DFT results

C10H10CoN12O2 (P21/c) by HSE06 hybrid DFT -> calculated band gap 3.59 eV
Rb3Sm2TmTe6 (C2/m) by r2SCAN+rVV10 -> density-of-states mass of conduction electrons 1.3 mₑ, N_C (300 K) 3.9e+19 cm^-3, spacing of the two lowest CBs 0.19 eV, hole effective mass m_h* 0.53 mₑ, valence-band density-of-states effective mass 1.0 mₑ, N_v at 300 K 2.6e+19 cm^-3